Calculated properties

stibnite S3Sb2 (Pnma), Au(i), chemical potentials referenced to the elemental phases; rev-vdW-DF2 with HSE06 band edges (remark: a lower state may be missing; not checked against measurements); defect formation energy at mid-gap 0.86 eV; most stable charge state with the Fermi level at midgap 1 e